{"compound": "hcp Mg", "method": "PBE", "average DOS within approximately ±0.2 eV of the Fermi level [states/eV per atom]": 0.375, "Fermi-surface average of vF [10⁵ m/s]": 10.18}
{"compound": "Sr2TiSnO6", "space_group": "Fm-3m, no. 225", "system": "-2.4% axial strain in the [110] direction", "method": "PBE", "ρ [g/cc]": 5.649, "mean nearest-neighbor separation [Å]": 2.126, "shortest O–neighbor distance in the first coordination shell [Å]": 1.943, "maximum first-shell O–neighbour separation r_max [Å]": 2.071, "⟨ε⊥⟩ [%]": 0.651}
{"compound": "Sc5InN6", "space_group": "C2/m, no. 12", "system": "(001)-plane biaxial strain: +1.6%, cell clamped out of plane", "method": "PBE", "electron effective mass [m_e]": 0.46}
{"compound": "Ba2ZrTiO6", "space_group": "Fm-3m, no. 225", "system": "(001) in-plane biaxial strain of +2%", "method": "PET-OMat-S (machine-learned potential)", "wavenumber of the lowest-lying optical phonon at the Brillouin zone centre (negative if imaginary) [cm⁻¹]": -173.5}